First-principles data

HISS run on N vacancy near the interface of Si3N4 deposited on the polar faces of GaN, interface 1 between GaN (Ga face, (0001)) and amorphous Si3N4, 1.5 Å into the Si3N4, mixed site with 1 Ga and 2 Si neighbours (remark: one site in one model; the defect moves or rebonds away from this site; the same calculation in HSE06 missed its lab check) finished: effective electron correlation energy, U_eff, of the defect in charge state 0 = -0.71 eV
DFT-r2SCAN run on dangling bond on a Si atom back-bonded to two Si atoms and one Ge atom near the interface of nitrided SiO2 with Si0.75Ge0.25(110) pseudomorphically strained to Si, z = 1.0 Å into Si0.75Ge0.25, with z = 0 at interface 2 (remark: one site in one model; the same calculation in HSE06 failed its lab check on Si and SiC) finished: effective electron correlation energy, U_eff, of the defect in charge state 0 = 0.71 eV
DFT-HSE06 run on one N atom replacing one O atom in amorphous In-Zn oxide (In:Zn atomic ratio 2:1), O site, first shell in the undefected cell: 2 Zn at 2.07, 2.10 Å + 2 In at 2.17, 2.32 Å (remark: a learned potential made the glass; not checked against measurements, and a related check on crystals missed; a single hole may be bound too weakly; one site in one model) finished: correlation energy U = -0.02 eV
HISS run on interstitial O in amorphous In-Ga-Zn-O with an In:Ga:Zn atomic ratio of 10:1:1, site relaxing to a peroxide at q = 0, d(O–In) = 2.12 Å and d(O–Ga) = 2.15 Å on the first O, d(O–In) = 2.17, 2.18 Å on the second (remark: a learned potential made the glass; not checked against measurements, and a related check on crystals missed; a single hole may be bound too weakly; one site in one model; a lower form of another sort isn't counted) finished: correlation energy U = -0.54 eV
TASK run on C vacancy near the SiO2-covered polar faces of 4H-SiC, Si-coordinated site (CN = 4) in 4H-SiC, d = 1.3 Å from interface 1, (0001) Si face in contact with SiO2 (remark: one site in one model; the defect moves or rebonds away from this site; includes a wider rearrangement of the stack; the same calculation in HSE06 missed its lab check) finished: effective electron correlation energy, U_eff, of the defect in charge state +1 = 0.07 eV, effective electron correlation energy, U_eff, of the defect in charge state 0 = 1.03 eV
HISS run on N on O's site in amorphous Ga-Zn oxide (Ga:Zn = 1:5), at an O site originally bonded to Zn at 1.88 Å, Zn at 1.90 Å, Ga at 1.98 Å (remark: a learned potential made the glass; not checked against measurements, and a related check on crystals missed; a single hole may be bound too weakly; one site in one model; includes a lasting rearrangement of the glass) finished: correlation energy U = 0.03 eV
DFT-r2SCAN run on N on O's site in amorphous InGaZnO4, at an O site originally bonded to Ga at 1.82 Å, Zn at 2.01 Å, In at 2.11 Å (remark: a learned potential made the glass; not checked against measurements, and a related check on crystals missed; a single hole may be bound too weakly; one site in one model) finished: correlation energy U = -0.31 eV
DFT-HSE06 run on O-site N dopant in a-In2O3, in place of an O atom that had three In nearest neighbors at 2.09, 2.10 and 2.17 Å (remark: a learned potential made the glass; not checked against measurements, and a related check on crystals missed; a single hole may be bound too weakly; one site in one model) finished: correlation energy U = 1.37 eV
DFT-HSE06 run on substitutional N at the O site in a-InGaZnO with In:Ga:Zn = 3:1:1, original O-site coordination: 1 Ga + 2 In at 1.83, 2.07 and 2.20 Å, respectively (remark: a learned potential made the glass; not checked against measurements, and a related check on crystals missed; a single hole may be bound too weakly; one site in one model) finished: correlation energy U = 0.48 eV
HISS run on interstitial H near the interface of amorphous HfO2 on amorphous InGaZn4O7, 3.4 Å into the amorphous InGaZn4O7 from interface 1, bonded to 1 O at charge +1, bonded to 2 Zn at charge -1 (remark: one site in one model; a charge may be bound only by the small cell; the same calculation in HSE06 missed its lab check) finished: effective electron correlation energy, U_eff, of the defect in charge state 0 = -4.25 eV
HSE06 (relaxed in HSE06) run on molecular O2 interstitial defect in amorphous InZnO (In/Zn = 1/2), at a site beside a void where it rests at charge 0 as a triplet O2 molecule, with O bonded to In at 2.52 Å, In at 2.55 Å, and O bonded to Zn at 2.49 Å (remark: a learned potential made the glass; not checked against measurements, and a related check on crystals missed; one site in one model; includes a lasting rearrangement of the glass) finished: correlation energy U = 0.03 eV
DFT-HSE06 run on Si dangling bond (three O back bonds) near the SiO2/Si(111) interface (model 2), z = 1.2 Å into amorphous SiO2, with z = 0 at interface 1 (remark: one site in one model; a nearby site is lower; a lower state of another sort isn't counted; this method missed its lab check) finished: effective electron correlation energy, U_eff, of the defect in charge state 0 = 1.29 eV
DFT-r2SCAN run on molecular O2 trapped interstitially in an amorphous In/Ga/Zn oxide, In:Ga:Zn = 1:2:1, at a void-edge site hosting molecular O2 (S = 1) at q = 0, neither O coordinated to a metal (remark: a learned potential made the glass; not checked against measurements, and a related check on crystals missed; one site in one model) finished: correlation energy U = 0.26 eV
DFT-HSE06 run on interstitial O in amorphous In-Ga-Zn-O with an In:Ga:Zn atomic ratio of 3:2:1, at a site where it rests at charge 0 as a peroxide ion, with O bonded to In at 2.15 Å, Zn at 2.17 Å, In at 2.55 Å, and O bonded to Ga at 1.88 Å, Zn at 2.19 Å (remark: a learned potential made the glass; not checked against measurements, and a related check on crystals missed; a single hole may be bound too weakly; one site in one model) finished: correlation energy U = -0.72 eV
TASK run on interstitial H near the interface of amorphous HfO2 on amorphous SiO2, 2.5 Å into the amorphous SiO2 from interface 2, bonded to 1 O at charge +1, bonded to 1 Si at charge -1 (remark: one site in one model; includes a wider rearrangement of the stack; the H stays a proton, with its electrons on the stack's own atoms; not converged with the cell's size; the same calculation in HSE06 missed its lab check) finished: effective electron correlation energy, U_eff, of the defect in charge state 0 = -3.09 eV
DD-PBE0 run on self-trapped holes (a peroxide at charge +2) in amorphous In-Ga-Zn oxide (In:Ga:Zn = 4:1:1), on atoms within a few Å of an O site at the top of the valence band, originally bonded to In at 2.05 Å, In at 2.11 Å, In at 2.15 Å (remark: a learned potential made the glass; not checked against measurements, and a related check on crystals missed; a single hole may be bound too weakly; one site in one model) finished: correlation energy U = -0.18 eV
HISS run on oxygen vacancy (V_O) close to the interface between amorphous ZrO2 and amorphous Al2O3, distance to interface 1 = 3.0 Å, in a-Al2O3, Al coordination number 3 (remark: one site in one model; not converged with the cell's size; a lower structure may be missing; the same calculation in HSE06 missed its lab check) finished: effective electron correlation energy, U_eff, of the defect in charge state +1 = -0.77 eV
HISS run on interstitial H near the interface of amorphous HfO2 on amorphous Al2O3, 4.6 Å into the amorphous Al2O3 from interface 2, bonded to 1 O at charge +1, bonded to 2 Al at charge -1 (remark: one site in one model; the same calculation in HSE06 missed its lab check) finished: effective electron correlation energy, U_eff, of the defect in charge state 0 = -3.18 eV
DD-PBE0 run on an interstitial O2 molecule in amorphous In-Ga-Zn oxide (In:Ga:Zn = 3:1:2), at a site beside a void where it rests at charge 0 as a triplet O2 molecule, with O bonded to Zn at 2.48 Å, and O bonded to In at 2.46 Å (remark: a learned potential made the glass; not checked against measurements, and a related check on crystals missed; one site in one model) finished: correlation energy U = 0.25 eV
HSE06 (relaxed in HSE06) run on O interstitial in amorphous Ga2O3, site where the 0 charge state forms a peroxide anion, each O coordinated to two Ga, at 1.86 and 2.16 Å for one O and 1.90 and 2.16 Å for the other (remark: a learned potential made the glass; not checked against measurements, and a related check on crystals missed; one site in one model) finished: correlation energy U = -1.34 eV
DFT-HSE06 run on interstitial O in amorphous In-Ga oxide (In:Ga = 1:5), at a site where it rests at charge 0 as a peroxide ion, with O bonded to Ga at 1.91 Å, Ga at 2.04 Å, and O bonded to Ga at 2.08 Å, Ga at 2.21 Å (remark: a learned potential made the glass; not checked against measurements, and a related check on crystals missed; a single hole may be bound too weakly; one site in one model; includes a lasting rearrangement of the glass) finished: correlation energy U = -0.70 eV
DD-PBE0 run on +2 charge state of a peroxide created by self-trapping of holes in a-In-Ga-O (In-to-Ga ratio of 1 to 2), located within a few Å of an O atom contributing to the VBM, whose bonds were originally 1.95 Å to Ga and 2.14 and 2.23 Å to In (remark: a learned potential made the glass; not checked against measurements, and a related check on crystals missed; a single hole may be bound too weakly; one site in one model) finished: correlation energy U = -0.50 eV
DFT-r2SCAN run on O vacancy near the interface of Hf0.5Zr0.5O2 on SiO2 on Si(001), 2.6 Å into the amorphous SiO2 from interface 3, the second interface of SiO2 with Hf0.5Zr0.5O2, at a site bonded to 1 Hf + 1 Si (remark: one site in one model; the same calculation in HSE06 missed its lab check) finished: effective electron correlation energy, U_eff, of the defect in charge state +1 = 0.17 eV
TASK run on near-interface indium dangling bond (backed by two phosphorus atoms and one oxygen atom) in a stack of Al2O3 on indium-terminated InP(001), 0.4 Å beneath interface 1 in InP, upper cation-terminated (001) InP–Al2O3 interface (remark: one site in one model; includes a wider rearrangement of the stack; the same calculation in HSE06 failed its lab check on Si and SiC) finished: effective electron correlation energy, U_eff, of the defect in charge state 0 = 0.36 eV